Computed values

MgV₂O₅ (space group Cmcm); HSE06; net spin moment 0.25 μ_B/atom
KHClI (space group Pm), at 4 GPa; r2SCAN+SOC; calculated Eg (direct) 4.096 eV